{"formula": "Si-terminated MoSi2(10-11) slab (hexagonal bulk structure) with SiH2I adsorbed", "xc": "rev-vdW-DF2", "remark": "the surface itself rearranges; some starts fell apart, so it may be short-lived", "shortest Si(adsorbate)–Si(surface) bond length [Å]": 2.33, "shortest Si–Mo bond length between adsorbate and surface [Å]": 2.65, "shortest H–Mo bond length between adsorbate and surface [Å]": 1.83, "longest Si–H bond in the adsorbed species [Å]": 1.68, "Si–I bond distance in the adsorbate [Å]": 2.53}
{"formula": "SiHCl* on Si-terminated Mo3Si(110)", "xc": "rev-vdW-DF2", "remark": "some starts fell apart, so it may be short-lived", "shortest Si(adsorbate)–Si(surface) bond length [Å]": 2.41, "shortest Si–Mo bond length between adsorbate and surface [Å]": 2.44, "shortest H–Mo bond length between adsorbate and surface [Å]": 1.83, "Si–H bond distance in the adsorbate [Å]": 1.71, "Si–Cl bond distance in the adsorbate [Å]": 2.07}
{"formula": "Si(OEt)4 adsorbed on bare C54-TiSi2(001)", "case": "coverage 0.64 per nm², intact", "xc": "r2SCAN+rVV10", "remark": "the thin slab distorts; the surface is metastable, as it has a lower form", "shortest bond length between adsorbate Si and surface Si [Å]": 2.44, "shortest bond from adsorbate O to surface Ti [Å]": 2.01, "largest change in Si–O bond distance upon adsorption [Å]": 0.271, "largest change in C–O bond distance upon adsorption [Å]": -0.029, "largest change in C–H bond distance upon adsorption [Å]": 0.016}
{"formula": "SiMeCl3 adsorbed on bare NiSi(010), in the setting Pnma, whose b is the shortest axis", "case": "coverage 0.89 per nm², intact", "xc": "r2SCAN+rVV10", "remark": "the thin slab distorts; the surface is metastable, as it has a lower form; at best metastable, as a reacted form is lower in r2SCAN+rVV10", "shortest bond length between adsorbate Si and surface Si [Å]": 2.39, "shortest bond from adsorbate Cl to surface Si [Å]": 2.35, "shortest bond from adsorbate Cl to surface Ni [Å]": 2.34, "largest change in Si–Cl bond distance upon adsorption [Å]": 0.367, "largest change in Si–C bond distance upon adsorption [Å]": 0.024, "largest change in C–H bond distance upon adsorption [Å]": -0.002}